Calculated properties

Mg4Hg2Se2TeS3 (space group C2, #5) by SevenNet-0 (machine-learned potential) → min. optical phonon freq. at Γ (imag. as negative) 22.41 cm⁻¹
Mg2Zn3O5 (space group I-4m2), at 1.5 GPa by PBEsol → min. optical phonon freq. at Γ (imag. as negative) 75.06 cm⁻¹, mean κ_lat (T = 300 K) 27.48 W/(m·K), lattice thermal conductivity perpendicular to the c axis at 300 K 32.12 W/(m·K), mean phonon thermal conductivity κ_ph at 300 K, excluding phonon-isotope scattering 29.49 W/(m·K)
barium tungsten oxide (Ba2WO5) (space group Pnma, #62), +3% uniaxial strain along [001] by PBEsol → min. optical phonon freq. at Γ (imag. as negative) 43.31 cm⁻¹, orientationally averaged electronic relative permittivity ε_r,∞ 4.615, polarization-averaged long-wavelength refractive index 2.148
Li2YBiTe4 (space group P2/m) by PBEsol → min. optical phonon freq. at Γ (imag. as negative) 32.06 cm⁻¹, orientationally averaged electronic relative permittivity ε_r,∞ 12.29, polarization-averaged long-wavelength refractive index 3.505
Mg-Ti-Ru-Ir compound MgTiRuIr (space group F-43m, #216) by r²SCAN → min. optical phonon freq. at Γ (imag. as negative) 162.8 cm⁻¹
Ta-Nb-W compound Ta2Nb3W (space group R-3m, #166) by PBEsol → min. optical phonon freq. at Γ (imag. as negative) 114.5 cm⁻¹
CaCuO2 (space group P4/mmm), +1% uniaxial strain along [100] by r²SCAN → min. optical phonon freq. at Γ (imag. as negative) 139.8 cm⁻¹
CsYS2 (space group P63/mmc) by r²SCAN → min. optical phonon freq. at Γ (imag. as negative) 44.84 cm⁻¹, mean κ_lat (T = 300 K) 3.816 W/(m·K), lattice thermal conductivity perpendicular to the c axis at 300 K 4.409 W/(m·K), lattice contribution to the c-axis thermal conductivity at 300 K 2.631 W/(m·K), mean phonon thermal conductivity κ_ph at 300 K, excluding phonon-isotope scattering 3.825 W/(m·K)
HgZn4S4Te (space group R3m) by PBEsol → min. optical phonon freq. at Γ (imag. as negative) 26.65 cm⁻¹
magnesium mercury zinc selenide (Mg2HgZn2Se5) (space group R3m, #160) by r²SCAN → min. optical phonon freq. at Γ (imag. as negative) 20.78 cm⁻¹
potassium rubidium sodium sulfide (KRbNa2S2) (space group P4mm, #99) by SOGGA11 → min. optical phonon freq. at Γ (imag. as negative) 27.74 cm⁻¹, orientationally averaged electronic relative permittivity ε_r,∞ 3.728, polarization-averaged long-wavelength refractive index 1.931, birefringence Δn (n_e − n_o) -0.054
Pd-Ag-Zn compound PdAg3Zn4 (space group P4/mmm, #123) by HISS → min. optical phonon freq. at Γ (imag. as negative) 63.12 cm⁻¹